DFT results

InGa₂Al₂P₅ in I4̄m2 was studied in DFT-PBEsol (remark: doubtful), where its direction-averaged optical dielectric constant equals 9.821 and its isotropically averaged refractive index n(λ → ∞) equals 3.134.
CsKSbH in P3m1 was studied in DFT-PBEsol, where its electron effective mass m* equals 0.29 m_e.